Simulation summary

r2SCAN + harmonic transition-state theory predicts that a regular C-C bond near the interface of SiO2 on the polar faces of 4H-SiC (model 4) (1.1 Å into the 4H-SiC from interface 1, the Si face, (0001), of 4H-SiC against SiO2, total charge +1, reaction: among the atoms of C-H-C, a step that breaks C-H and forms C-C and O-H) (remark: one path at one site in one model; a more direct path may be much lower; the products have a lower arrangement; only H's modes are counted; no tunnelling; not checked against measurements) has a kinetic isotope effect on the reverse rate, hydrogen over deuterium (at 125 °C) of 3.6. r2SCAN + harmonic transition-state theory predicts that a threefold-coordinated Si atom with one dangling bond and three Si neighbours, near the interface between HfO₂ and Si(001) (0.7 Å into the Si from interface 2, the lower (001) face of Si against HfO2, total charge 0, reaction: Si• + H2O → Si-OH + H) (remark: one path at one site in one model; the bonds that change differ from those named; the released atom ends up bonded, not free; only one step of a longer route, starting from an intermediate; only H's modes are counted; no tunnelling; not checked against measurements) has a kinetic isotope effect on the reverse rate, hydrogen over deuterium (at 125 °C) of 3.2 and a kinetic isotope effect on the reverse rate, hydrogen over deuterium (at 400 °C) of 2.0. r2SCAN + harmonic transition-state theory gives near-interface trivalent silicon (two Si back bonds, one O back bond), HfSiO₄ on Si(001) (0.7 Å into the Si from interface 1, the upper (001) face of Si against HfSiO4, total charge +1, reaction: Si-H + H in a bond of the channel → bare Si + H2) (remark: one path at one site in one model; only H's modes are counted; no tunnelling; the same calculation in HSE06 missed its lab check) a kinetic isotope effect on the reverse rate, hydrogen over deuterium (at 125 °C) of 2.4 and a kinetic isotope effect on the reverse rate, hydrogen over deuterium (at 400 °C) of 2.1. r2SCAN + harmonic transition-state theory gives a dangling bond on a Si atom with two Si-Ge bonds and one Si-O bond near the interface of a HfO₂/SiO₂ gate stack on Si₀.₇₅Ge₀.₂₅(001) pseudomorphically strained to Si (0.4 Å into the Si0.75Ge0.25 from interface 4, the lower (001) face of Si0.75Ge0.25 against SiO2, total charge 0, reaction: Si-H + H2S → Si-SH + H2) (remark: one path at one site in one model; the products have a lower arrangement; only H's modes are counted; no tunnelling; not checked against measurements) a kinetic isotope effect on the reverse rate, hydrogen over deuterium (at 125 °C) of 1.8 and a kinetic isotope effect on the reverse rate, hydrogen over deuterium (at 400 °C) of 1.7.